crystal & system & method & remark & result \\
\hline
wurtzite gallium(III) nitride & As-on-N substitution next to a Fe-on-Ga substitution, charge +2, spin 5/2, about Cs symmetry, nucleus: Ga with 4 N at 1.93 to 1.96 Å, 3.29 Å from the atom with the most spin, mean of 2 alike & HSE06 & a state with opposed spins is lower; not HSE06's ground state & ⁶⁹Ga quadrupole coupling constant -8.56 MHz; asymmetry of the EFG tensor 0.34; atomic spin population (Voronoi partitioning) 0.009 electrons; site-projected net spin of s character (PAW sphere) 0.002 electrons; p-orbital spin population in the atom's PAW sphere 0.005 electrons; d-projected spin magnetization within the atom's PAW sphere 0.004 electrons \\
monoclinic gallium(III) oxide & F-on-O substitution next to a Li-on-Ga substitution, charge +2, spin 3/2, on the Ga site with 4 O at a mean 1.84 Å and the O site with 4 Ga at a mean 2.01 Å, about Cs symmetry, nucleus: Ga with 6 O at 1.93 to 2.06 Å, 4.4 Å from the atom with the most spin, mean of 2 alike & PBEsol on HSE06 geometries & the ground state is unsure; the sign means little, as η is near 1 & ⁶⁹Ga quadrupole coupling constant 10.2 MHz \\
sapphire (aluminum oxide) & Ga-on-Al substitution next to a La-on-Al substitution, charge -1, spin 1/2, about C1 symmetry, nucleus: Ga with 5 O at 1.98 to 2.26 Å, part of the defect and with the most spin & DD-PBE0 on HSE06 geometries & this charge is never the stable one & ⁶⁹Ga quadrupole coupling constant -17.9 MHz; atomic spin population (Voronoi partitioning) 0.456 electrons \\
bixbyite indium(III) oxide & Ga-on-In substitution next to a Mg-on-In substitution, charge 0, spin 1/2, on the In site with 6 O at a mean 2.18 Å and the In site with 6 O at a mean 2.19 Å, about C1 symmetry, nucleus: Ga with 6 O at 2.00 to 2.15 Å, part of the defect, 2.15 Å from the atom with the most spin & DD-PBE0 on HSE06 geometries & a lower, rearranged state exists & ⁶⁹Ga quadrupole coupling constant 14.2 MHz; atomic spin population (Voronoi partitioning) -0.007 electrons \\